Simulation summary

zinc-blende CdS, uniaxially strained by +0.75% along [111] | HSE06 | theoretical band gap 2.1 eV; vs experimental value: unstrained CdS (sphalerite, F-43m): band gap = 2.42 eV (298 K)
ordered K₀.₅Rb₀.₅HF₂ [I422, #97], at 2 gigapascals | PBEsol | theoretical band gap 7.2 eV
CsLaO₂ [P6₃/mmc, #194] | HSE06 | theoretical band gap 4.2 eV
ordered Hf₀.₅Zr₀.₅TiSi [Cm, #8] | r2SCAN+SOC | theoretical band gap 0.0 eV
L12-ordered Au₃Cu, +2.4% [110]/[001] shear strain | HISS | theoretical band gap 0.0 eV; vs experimental value: unstrained Au3Cu (ordered L1_2, Pm-3m): band gap = 0 eV (metallic, no gap)
La₃Ga₂ [I4/mmm, #139] | AM05 | theoretical band gap 0.0 eV
Ba₂SrO₃ [Immm, #71], uniaxially strained by +1.5% along [010] | r2SCAN | theoretical band gap 2.7 eV
CaMgRh₂N₂ [P4/mmm, #123] | HSEsol | theoretical band gap 0.0 eV
FrRhF₆ [R-3, #148] | PBEsol | theoretical band gap 0.0 eV
LiAlTe2 [I4/mcm] | PBEsol | theoretical band gap 1.0 eV
Cu₂GeO₃ [Cc, #9] | HSE06 | theoretical band gap 1.5 eV
ordered W₀.₅Mo₀.₅Rh [Pmmm, #47] | rev-vdW-DF2 | theoretical band gap 0.0 eV
TaNi6Ga [P4/mmm] | HISS+SOC | theoretical band gap 0.0 eV
RbK₄AuSb₂ [R-3m, #166] | HSE06 | theoretical band gap 1.5 eV
Ag3NiCu2Sn2 [Amm2] | HISS | theoretical band gap 0.0 eV
CaLaN₄ [C2, #5], keeping the SrLaN₄ lattice | SCAN+rVV10 | theoretical band gap 0.0 eV